rev-vdW-DF2 run on Q³ α-cristobalite SiO2(101) surface (4.9 SiOH nm⁻²), band of the Si-O stretch of O bonded to Hf and Si (mixed with the Hf-O stretch of O bonded to Hf and Si; one mode per cell) at the reacting site before the step O-HfCl3* + glycol → O-HfCl2(OCH2CH2OH)* + HCl (earlier: HfCl4 binds at O-H and loses Cl as HCl), 1.6 nm² cell (remark: such values missed their lab check in r2SCAN+rVV10) finished: harmonic wavenumber = 999 cm-1